{"compound": "PdGa₃(100) surface", "space_group": "#63", "system": "6.8 Å thick film", "method": "r2SCAN", "work function [eV]": 4.18}
{"compound": "PdAuAg₄(010) surface", "space_group": "#12", "system": "8.1 Å thick film", "method": "r2SCAN", "work function [eV]": 4.41}
{"compound": "Ti₆Ta₂Mo(112̄0) surface", "space_group": "#147", "system": "7.8 Å thick film", "method": "HSE06", "work function [eV]": 3.57}
{"compound": "BaCu₈P₄(100) surface", "space_group": "#2", "system": "5.0 Å thick film", "method": "LDA", "remark": "doubtful", "work function [eV]": 4.86}
{"compound": "RuRh₂Pt₆(001) surface", "space_group": "#12", "system": "7.8 Å thick film", "method": "LDA", "work function [eV]": 5.08}
{"compound": "MgCu5", "space_group": "C2/m", "system": "(110) surface, 10.0 Å film", "method": "r2SCAN+rVV10", "work function [eV]": 4.52}
{"compound": "Ti₃In", "system": "thin film exposing the (001) face, ~10 Å slab cut parallel to {10-10} of the hexagonal parent structure, with Al occupying the outermost In sites", "method": "HSE06", "work function [eV]": 4.11}
{"compound": "Ta₂Si(100) surface", "space_group": "#140", "system": "9.2 Å thick film", "method": "PBEsol", "work function [eV]": 3.87}
{"compound": "FeIr2Pt", "system": "(100) film, about 8 Å thick, with Mn for the outermost Fe", "method": "LDA", "work function [eV]": 5.23}
{"compound": "Ti₅Ru₃", "system": "thin film exposing the (110) face, roughly 9 angstroms thick", "method": "r2SCAN", "work function [eV]": 4.37}
{"compound": "NiZn2Al6", "space_group": "P-62m", "system": "(10-10) surface, 6.0 Å film", "method": "HSE12s", "work function [eV]": 4.50}
{"compound": "HfAu₄Ga", "system": "thin film exposing the (100) face, approximately 7 Å in thickness, {110}-oriented in the parent tetragonal frame, nickel in place of the outermost gold", "method": "LDA", "work function [eV]": 4.27}
{"compound": "Fe₅Si(010) surface", "space_group": "#65", "system": "17.7 Å thick film", "method": "HSEsol", "remark": "doubtful", "work function [eV]": 5.13}
{"compound": "In₂CoNiSb₂(112̄0) surface", "space_group": "#160", "system": "8.7 Å thick film", "method": "r2SCAN", "work function [eV]": 4.54}
{"compound": "Sc₂C(112̄0) surface", "space_group": "#166", "system": "13.2 Å thick film", "method": "HISS", "work function [eV]": 2.88}
{"compound": "GdFe₂B₂(101) surface", "space_group": "#139", "system": "10.0 Å thick film", "method": "HSEsol", "remark": "doubtful", "work function [eV]": 4.84}